First-principles data

Q: What does SevenNet-0 (machine-learned potential) give for Ga3V3As8 (P-6)?
A: The lowest zone-center optical phonon frequency (negative if imaginary) is -77.42 1/cm.

Q: What does PW91 give for TiCrCo4 intermetallic (F-43m) ((001) plane strained biaxially by -0.75%)?
A: The net magnetization is 1.31 μB per atom.

Task: estimate the AM05 result for tin germanide (SnGe) (F-43m) (remark: doubtful).
Answer: mean density of states in a window of roughly ±0.2 eV centred on EF 0.034 states/eV per atom

Q: What does LAK give for SiSn (I-4m2)?
A: The heat of formation is 0.70 eV/atom.

Task: estimate the DFT-PBE result for barium zinc bismuth antimonide (Ba2ZnBiSb) (Ima2) ((100) plane strained biaxially by -1.2%).
Answer: ΔE vs. the undeformed cell 2.574 meV per atom and mean in-plane stress (negative in compression) -0.899 GPa

Task: estimate the DFT-r2SCAN result for tantalum niobium vanadium oxide (TaNb2VO10) (Pm).
Answer: minimum distance from V to its nearest neighbors 1.600 Å and longest V bond length in the first coordination shell 2.023 Å

Q: What does DFT-PBE give for TaNb4CN4 (Amm2) (at p = 8 GPa)?
A: The mean density of states in a window of roughly ±0.2 eV centred on EF is 0.322 states/eV per atom.

Q: What does DFT-PBE give for SnGeSi2O8 (C2)?
A: The unit-cell parameter a is 7.292 Å, the cell parameter along the b axis is 7.273 Å, the cell length c is 7.361 Å, the calculated density is 3.195 g/cm³, the average nearest-neighbor distance ⟨dNN⟩ is 1.674 Å and the cell angle beta (conventional cell) is 90.04 °.